{"formula": "Ti₂PtCuAl₂", "sg": "P6̄m2", "case": "uniaxial ε_[11̄00] = -2.4%, ε_⊥ = 0", "xc": "EAM (force field)", "energy relative to the unstrained structure [meV/atom]": 3.836, "uniaxial stress (tension positive) [GPa]": -3.332}